Computed values

amorphous oxide with a metal composition of In:Ga:Zn = 1:3:6, Zn atom (bonded to 4 O; 3.17 Å from the defect) at interstitial H (charge -1; as H on metal; nearest metals Zn at 1.6 Å, Zn at 1.6 Å, In at 2.7 Å, Zn at 3.1 Å and Zn at 3.2 Å)
functional: r2SCAN
remark: such values missed their lab check; a learned potential made the glass; usually not the lowest form at this charge; includes a lasting rearrangement of the glass
⁶⁷Zn C_Q: 19.1 MHz
asymmetry η_Q of the quadrupole coupling tensor: 0.41

AlMe2Cl adsorbed on bare Si(100), with buckled dimers (p(2×2)), undissociated, 0.85 molecules/nm²
functional: ωB97M-V//r2SCAN+rVV10
remark: the same calculation in r2SCAN+rVV10 missed its lab check; partly dissociated, with a bond stretched by over 18%; at best metastable, as a reacted form is lower in r2SCAN+rVV10
adsorption energy relative to ½ [AlMe2Cl]2: -1.38 eV

amorphous oxide with a metal composition of In:Ga:Zn = 1:2:1, Zn atom (bonded to 4 O; 3.53 Å from the defect) at an O vacancy (charge 0; the missing O was bonded to 3 Ga; nearest metals Ga at 1.5 Å, Ga at 1.7 Å, Ga at 2.6 Å, Ga at 3.4 Å and Zn at 3.4 Å)
functional: LAK on r2SCAN geometries
remark: such values missed their lab check; a learned potential made the glass
⁶⁷Zn C_Q: -21.5 MHz

unsupported (001) thin film of I41/amd anatase TiO2 with a thickness of 5 metal-atom layers, no adsorbates
functional: HSE06 on r2SCAN+rVV10 geometries
remark: not checked against measurements; the k-mesh can miss a band edge
electron affinity from the bulk CBM, averaged over both surfaces: 4.25 eV